Compound	Symmetry	System	Method	Remark	Result
OH-terminated α-Al2O3(0001) with 15.3 bridging OH nm⁻²	-	band of the O-H stretch of OH bonded to two Al (one mode per cell) at the reacting site after the step O-H* + O-Hf(OH)3* → (O)2Hf(OH)2* + H2O (earlier: HfCl4 binds at O-H and loses Cl as HCl, then H2O replaces the grafted group's Cl with OH, releasing HCl (three times)), computational cell 1.4 nm² in area	DFT (PBEsol)	such values missed their lab check in r2SCAN+rVV10; the product may have lower forms	harmonic wavenumber 3673 cm-1
monoclinic HfO2	P21/c	Al on Hf's site next to interstitial Cu, charge 0	DFT (r2SCAN)	such values missed their lab check	initial-state O 1s binding-energy shift from the perfect crystal (one atom 3.0 Å from the defect's centre) 0.48 eV; initial-state O 1s binding-energy shift from the perfect crystal (one atom 3.1 Å from the defect's centre) 0.40 eV; initial-state O 1s binding-energy shift from the perfect crystal (one atom 3.8 Å from the defect's centre) -0.04 eV; initial-state O 1s binding-energy shift from the perfect crystal (one atom 5.9 Å from the defect's centre) -0.16 eV